Simulation summary

Calculations on CeO2(111) on a Si(111) substrate with r2SCAN+rVV10 with HSE06 band edges yield a valence band offset E_v(film) − E_v(substrate) of -1.81 eV and a conduction band offset E_c(film) − E_c(substrate) of 0.55 eV.